With r2SCAN+D3(BJ), we obtain for orthorhombic W2VSi2Ge [Cmmm] a calculated energy band gap of 0.0 eV.
With r2SCAN0, we obtain for InGaZnO4 [R3m] (+4.5% shear strain between [0001] and [11-20]) a calculated energy band gap of 4.0 eV. In experiments on unstrained InGaZnO4 (phase not stated), the band gap is 3.4 eV.
Calculations on CaCl4 [P-1] (on the lattice of SrCl4) with DD-PBE0 yield a calculated energy band gap of 5.4 eV.
Calculations on tetragonal ordered Rb1.5K0.5Se [P-4m2] with DFT-r2SCAN yield a calculated energy band gap of 2.2 eV.
With DFT-PBEsol, we obtain for akimotoite (magnesium metasilicate) [R-3] (ε_[1-100] = +0.75%, uniaxial) a calculated energy band gap of 5.9 eV. In experiments on unstrained MgSiO3 (enstatite, Pbca), the band gap is 8.8 eV (300 K, normal-incidence specular reflectance).
Calculations on rhombohedral PdPbF6 [R-3] (biaxial ε_∥ = -2%, (0001) plane) with DFT-HSE06 (remark: doubtful: it relaxed to a cell whose proportions differ from the given one's by over 8%) yield a calculated energy band gap of 3.7 eV.
With DFT-r2SCAN, we obtain for trigonal Ta2W3CN4 [P3m1] a calculated energy band gap of 0.0 eV.
Calculations on tetragonal RhPdCu6 [P4/mmm] with DFT-r2SCAN yield a calculated energy band gap of 0.0 eV.